Computed values

methylated a-SiO₂ slab modeling SiOCH, bearing 2.8 Si-CH₃ groups and 1.4 OH groups per nm², Co(CO)3(NO) adsorbed, 1.45 nm² supercell
functional: r2SCAN+rVV10
remark: not checked against measurements; one patch of a glass that a learned potential made; the slab may have a lower form
E_ads of the molecule (negative = bound): -0.51 eV